| crystal | space group | case | theory | remark | result |
|---|---|---|---|---|---|
| adsorbed layer of F atoms on Co(0001) | - | 0.85 nm² cell | rev-vdW-DF2 | - | surface work function at 9.4 adsorbates/nm² 6.51 eV; average net Bader charge on each adsorbate at 9.4 nm^-2 -0.65 e; surface work function at 11.8 adsorbates/nm² 6.91 eV; average net Bader charge on each adsorbate at 11.8 nm^-2 -0.63 e; surface work function at 14.1 adsorbates/nm² 7.17 eV; average net Bader charge on each adsorbate at 14.1 nm^-2 -0.61 e |
| RhSi | No. 198 | freestanding 0.86-nm-diameter nanowire oriented along the [110] direction, 30 atoms per repeat, as Rh15Si15 | r2SCAN | this method missed its lab check on elements' work functions; magnetic here, unlike the bulk, perhaps spuriously | work function 4.75 eV |
| Co(ads) on CoSi₂(110), mixed Co–Si termination | - | 1.21 nm² cell | rev-vdW-DF2 | lies above a mixture of thinner and denser layers in rev-vdW-DF2 | surface work function at 7.4 adsorbates/nm² 4.59 eV; average net Bader charge on each adsorbate at 7.4 nm^-2 -0.30 e; surface work function at 12.4 adsorbates/nm² 4.64 eV; average net Bader charge on each adsorbate at 12.4 nm^-2 -0.21 e |
| an adlayer of atomic Al on Mo(111) | - | 1.2 nm² cell | rev-vdW-DF2 | lies above a mixture of thinner and denser layers in rev-vdW-DF2 | surface work function at 2.5 adsorbates/nm² 4.46 eV; average net Bader charge on each adsorbate at 2.5 nm^-2 0.42 e |